First-principles data

Crystal & Symmetry & Method & Result \\
\hline
In2NSb & Pmc21 & PBEsol+D3(BJ) & DOS within ~0.2 eV of EF 0.241 states/eV per atom \\
orthorhombic SiCO4 & C2221, no. 20 & r²SCAN & E_f -2.0 eV atom⁻¹ \\